| formula | system | functional | remark | result |
|---|---|---|---|---|
| (101) face of α-cristobalite (SiO₂) bearing 4.9 single silanols (≡Si–OH) per square nanometre | reaction O-SiH(NMe2)2* + NH2 → O-Si(NMe2)2* + NH3 (hydrogen abstraction by a radical; following O-H* + SiH(NMe2)3 → O-SiH(NMe2)2* + HNMe2; the grafted Si is bonded to one O of the surface), A_cell = 1.63 nm² | rev-vdW-DF2//r2SCAN+rVV10 | not checked against measurements; depends by tenths of an eV on whether the radical is hydrogen-bonded; depends on whether the radical takes a hydrogen bond | E(TS) − E(adsorbed reactants) -0.06 eV; saddle-point energy relative to the reactant asymptote -0.45 eV; reverse barrier height measured from the adsorbed product state 0.95 eV; overall energy barrier including desorption (largest rise from any state to a subsequent one) 0.55 eV |
| H-covered Si(001)-2×1, strained by +1.5% in its plane | reaction BH3(g) + H* → BH2* + H2(g) (exchange with a surface group; the two bonds swap partners) at a surface Si atom, 2.44 nm² cell | RPBE//r2SCAN+rVV10 | not checked against measurements; a higher saddle may lie on the way; no saddle was found | surface reaction barrier from the adsorbed reactant, E_act 0.60 eV; overall energy barrier including desorption (largest rise from any state to a later one) 0.64 eV |